DFT results

Q: What does r2SCAN+D3(BJ) give for Ti3C2As (P63/mmc)?
A: The E_form is -1.09 eV/atom.

Q: What does r²SCAN give for PdAgO2 (Pmna)?
A: The E_form is -0.38 eV/atom.

Q: What does LDA+SOC give for orthorhombic Ga2Al2Sb3As (Pmm2, No. 25) (remark: doubtful: it includes the strain energy of another functional's geometry)?
A: The E_form is -0.17 eV/atom.

Task: estimate the GAM result for cubic MgPdCuSi (F-43m, No. 216).
Answer: E_form -0.42 eV/atom

Task: estimate the rev-vdW-DF2 result for tetragonal CdAg6Al (P4/mmm, No. 123).
Answer: E_form -0.06 eV/atom

Task: estimate the revTPSS result for trigonal SrZnAsH (P3m1, No. 156).
Answer: E_form -0.74 eV/atom

Q: What does r²SCAN give for trigonal TiNb5Al2C4 (P3m1, No. 156)?
A: The E_form is -0.72 eV/atom.

Q: What does r²SCAN give for tetragonal Hf3TiSn8 (P422, No. 89)?
A: The E_form is -0.14 eV/atom.

Task: estimate the GGA-PBEsol result for tetragonal TaTi2W3 (P4/mmm, No. 123).
Answer: E_form 0.03 eV/atom

Q: What does GGA-PBEsol give for tetragonal AgAcPb2Se4 (I4/mmm, No. 139)?
A: The E_form is -0.85 eV/atom.

Q: What does HSE give for YZrZn2 (Amm2)?
A: The E_form is -0.21 eV/atom.

Q: What does r²SCAN give for monoclinic Ca2In2I3Cl3 (Cm, No. 8)?
A: The E_form is -1.74 eV/atom.

Q: What does GGA-PBEsol give for tetragonal Pt2PdZn4 (I4/mmm, No. 139)?
A: The E_form is -0.47 eV/atom.

Q: What does vdW-DF-cx give for Ni3S (Cmcm) (remark: doubtful: it includes the strain energy of another functional's geometry)?
A: The E_form is -0.23 eV/atom.

Q: What does r2SCAN+SOC give for rhombohedral BaTiP2 (R-3m, No. 166)?
A: The E_form is -1.10 eV/atom.

Task: estimate the r2SCAN+rVV10 result for rhombohedral CdSnTe2 (R-3m, No. 166).
Answer: E_form -0.35 eV/atom

Task: estimate the HSE result for tetragonal Ga4GeSb2Te (I-42m, No. 121).
Answer: E_form -0.25 eV/atom

Task: estimate the MS-B86bl result for tetragonal RuCuIn (P4/nmm, No. 129).
Answer: E_form 0.08 eV/atom

Task: estimate the SevenNet-0 (machine-learned potential) result for tetragonal Ba2HgTe2F2 (P-4m2, No. 115).
Answer: E_form -2.24 eV/atom

Task: estimate the PET-MAD-S 1.6 (machine-learned potential) result for tetragonal Y4Sc (I4/m, No. 87).
Answer: E_form 0.08 eV/atom

Q: What does r²SCAN give for monoclinic BeNa2I3Br (Cm, No. 8)?
A: The E_form is -1.33 eV/atom.

Task: estimate the MACE-MPA-0 (machine-learned potential) result for NbW3 (Pm-3n).
Answer: E_form 0.20 eV/atom

Q: What does DFT-LDA give for monoclinic Cs2Pb2BrCl5 (Cm, No. 8) (remark: doubtful: it includes the strain energy of another functional's geometry)?
A: The E_form is -1.63 eV/atom.

Task: estimate the DFT-LDA result for monoclinic HfTiSe2Te2 (P2/m, No. 10).
Answer: E_form -1.00 eV/atom

Task: estimate the GGA-PBEsol result for monoclinic Al3GaS4Te2 (Cm, No. 8).
Answer: E_form -0.79 eV/atom

Task: estimate the r²SCAN result for cubic Pd7In (Fm-3m, No. 225).
Answer: E_form -0.25 eV/atom

Task: estimate the GGA-PBEsol result for tetragonal Ba2AuInO4 (P4/mmm, No. 123).
Answer: E_form -1.95 eV/atom

Task: estimate the GGA-PBEsol result for cubic AlPd2Cu (Fm-3m, No. 225).
Answer: E_form -0.63 eV/atom

Task: estimate the GGA-PBEsol result for orthorhombic Ti3CuB4 (Pmmm, No. 47).
Answer: E_form -0.87 eV/atom

Task: estimate the MACE-MPA-0 (machine-learned potential) result for monoclinic Te2SeSO8 (Cm, No. 8).
Answer: E_form -1.15 eV/atom

Task: estimate the TM result for Sb2S2Te (C2/m) (remark: doubtful: it includes the strain energy of another functional's geometry).
Answer: E_form -0.18 eV/atom

Task: estimate the HSE result for orthorhombic SrMg2BiSb (Cmcm, No. 63).
Answer: E_form -0.71 eV/atom